DFT results

compound; space group; system; method; ionization energy [eV]
monoclinic Hf3Ti2S10; C2/m; 2D sheet, 1 ML; BEEF-vdW; 6.50
CoRhF6; R-3; (11-20) surface, 7.4 Å film; HSE06; 8.96